Calculated properties

Nb/Ir(100) (single adatom) by transition-state theory on r2SCAN+rVV10 (remark: this method missed its lab check on barriers) => rate per path of hopping in the easiest direction (25 °C) 5.8e-10 s⁻¹, rate per path of hopping in the easiest direction (100 °C) 1.3e-05 s⁻¹, rate per path of hopping in the easiest direction (250 °C) 1.2 s⁻¹, rate per path of hopping in the easiest direction (400 °C) 680 s⁻¹